Compound & Case & Theory & Remark & Stable charge with the Fermi level at the VBM of amorphous InGaZnO4 [e] & Stable charge with the Fermi level at the CBM of amorphous InGaZnO4 [e] \\
\hline
near-interface N_O in an a-Al$_{2}$O$_{3}$/a-InGaZnO$_{4}$ stack & a-InGaZnO$_{4}$ side, 6.6 Å from interface 2, local coordination 2 Ga + 1 In + 1 Zn & DFT-r2SCAN & one site in one model; shallow levels aren't counted; includes a wider rearrangement of the stack; a more oxidized form may be more stable & 5 & -1 \\